Computed values

r2SCAN+rVV10 gives HfZr2Se6 [P-3m1] an electron mass (in the ab plane) of 0.42 m_e and an electron mass (along c) of 3.6 m_e.

r²SCAN gives YNi2Ga5 [Immm] a resistivity times mean free path along worst axis of 16.7 ×10⁻¹⁶ Ω m².

r2SCAN+rVV10 shifted to the HSE06 gap predicts that Na3LiU3Se8 [R-3m] has a computed onset above band gap of 0.02 eV, an onset of direct absorption at 10 per μm of 2.24 eV, a direct absorption at 589 nm of 0.00 per μm and an efficiency of an ideal solar cell 0.5 μm thick by direct absorption of 18.2 %.

r2SCAN+rVV10 shifted to the HSE06 gap gives C16H12FIO2S [P-1] a refractive index at 589 nm (at 28° from a) of 1.75, a refractive index at 589 nm (at 49° from b) of 1.84 and a refractive index at 589 nm (at 32° from c) of 2.05.

r2SCAN+U predicts that SrCo(PO4)2 [C2/m] has an elastic constant (C44) of 54.1 GPa, an elastic constant (C55) of 54.3 GPa, an elastic constant (C66) of 63.5 GPa, an elastic constant (C15) of -21.0 GPa, an elastic constant (C25) of -19.5 GPa and an elastic constant (C35) of -16.6 GPa.

r²SCAN predicts that BaPd2Sn3 [C2/m] has a resistivity times mean free path along worst axis of 35.8 ×10⁻¹⁶ Ω m².

r²SCAN predicts that MoIr2Zn [P4/mmm] has a nearest neighbours (Ir–Zn) of 2.66 Å and a nearest neighbours (Mo–Ir) of 2.70 Å.

r2SCAN+rVV10 predicts that Ca2MnSb2 [Cmc2_1] has a distance to the next valence band of its spin of 0.01 eV.

r²SCAN gives Ce2Ni3BeSi4 [P-4m2] a states at the Fermi level of 0.51 per eV per atom.

r2SCAN+U+rVV10 predicts that RbAgFeBr5 [C2/c] has a mean electron effective mass of 15.00 m_e.

r²SCAN gives Au4Zn2In [R-3m] a states at the Fermi level of 0.26 per eV per atom.

r²SCAN predicts that Ti8Pt3Ag [P4/mmm] has an electrons per atom (filled shells, Ti 3d) of 2.9, a band centre from the Fermi level (filled shells, Ti 3d) of -1.66 eV, an electrons per atom (filled shells, Pt 5d) of 8.9, a band centre from the Fermi level (filled shells, Pt 5d) of -4.37 eV, an electrons per atom (filled shells, Ag 4d) of 9.7 and a band centre from the Fermi level (filled shells, Ag 4d) of -5.38 eV.

r²SCAN gives Ta6NbAl [Pm-3] a states at the Fermi level per eV per atom of its element (Ta 5d) of 0.75, a states at the Fermi level per eV per atom of its element (Nb 4d) of 0.71 and a states at the Fermi level per eV per atom of its element (Al 3p) of 0.12.

r²SCAN gives Sc3MnRh4 [P4/mmm] a colour CIELAB (L*) of 73, a colour CIELAB (a*) of 7, a colour CIELAB (b*) of 11 and a colour CIELAB (C*) of 13.

r²SCAN gives Ba2ZnGe2 [C2/m] a reflectance (450 nm) of 51 %, a reflectance (550 nm) of 51 %, a reflectance (633 nm) of 50 % and a reflectance (650 nm) of 50 %.

r²SCAN gives SrAg2GaF8 [P2/m] a bulk modulus of 44 GPa.

r²SCAN predicts that Ba2PuTaO6 [Fm-3m] has a magnetisation of 0.37 T.

r²SCAN gives Co3Al2B2 [Cmmm] (remark: metallic, and in good metals electrons carry most of the heat) a bulk over shear modulus of 1.66, a longitudinal sound speed of 7.74 km/s, a transverse sound speed of 4.48 km/s, a mean sound speed of 4.97 km/s, a Debye temperature of 694 K and a minimum lattice thermal conductivity of 2.0 W/(m K).

r2SCAN+rVV10 predicts that C18H13AuFP [P-1] has a nearest neighbours (C–H) of 1.08 Å, a nearest neighbours (C–F) of 1.36 Å, a nearest neighbours (C–C) of 1.38 Å, a nearest neighbours (C–P) of 1.81 Å and a nearest neighbours (Au–C) of 2.06 Å.

r²SCAN predicts that K2SnSi3O9 [R3] has a gap slope with pressure of 79.5 meV/GPa, a computed gap slope with log volume of -3.91 eV, a computed least direct gap slope with log volume of -3.68 eV and a hydrostatic bulk modulus of 49.2 GPa.

r²SCAN predicts that TaRu2Rh [P4/mmm] has a mean Bader basin volume (Ta) of 12.1 Å³, a mean Bader basin volume (Ru) of 15.2 Å³ and a mean Bader basin volume (Rh) of 15.4 Å³.

r²SCAN gives Sr2ZrO4 [Pbam] a mean Bader basin volume (Sr) of 16.4 Å³, a mean Bader basin volume (Zr) of 10.5 Å³ and a mean Bader basin volume (O) of 15.4 Å³.

r2SCAN shifted to the HSE06 gap gives Ba8In6O17 [C2/m] a computed onset above band gap of 0.57 eV, an onset of direct absorption at 10 per μm of 4.52 eV, a direct absorption at 589 nm of 0.15 per μm and an efficiency of an ideal solar cell 0.5 μm thick by direct absorption of 13.0 %.

r2SCAN shifted to the HSE06 gap predicts that SrCaGe [Pnma] has a computed onset above band gap of 0.05 eV, an onset of direct absorption at 10 per μm of 1.70 eV, a direct absorption at 589 nm of 50 per μm and an efficiency of an ideal solar cell 0.5 μm thick by direct absorption of 27.0 %.